First-principles data

Al2InGa3N6 (space group P31m, No. 157); AM05; electron effective mass 0.21 m_e
CsRb3Cl2Br2 (space group I4/mmm, No. 139); PBE+D3; electron effective mass 0.41 m_e
Pb5SSe2Te2 (space group R3m); PBEsol; electron effective mass 0.12 m_e
ordered W0.5Mo0.5O3 (space group Pm, No. 6); PBE (remark: doubtful); electron effective mass 0.75 m_e
In2ScGaO6 (space group R3, No. 146); PBE; electron effective mass 0.28 m_e
Pb2SeSO6 (space group Pm, No. 6); WC; electron effective mass 0.58 m_e
KNaBi8O12I2 (space group Immm, No. 71); r2SCAN; electron effective mass 0.35 m_e
3R-molybdenum diselenide (space group R3m, No. 160); PBE+D3(BJ); electron effective mass 0.56 m_e [experiment: MoSe2 (P63/mmc): electron mass = 0.8 m_e (monolayer)]